Calculated properties

orthorhombic ordered Mg0.5Zn0.5F2 [Cmmm, No. 65] / GGA-PBE (remark: doubtful) / lowest optical phonon at the zone centre (negative if imaginary) 82.71 cm⁻¹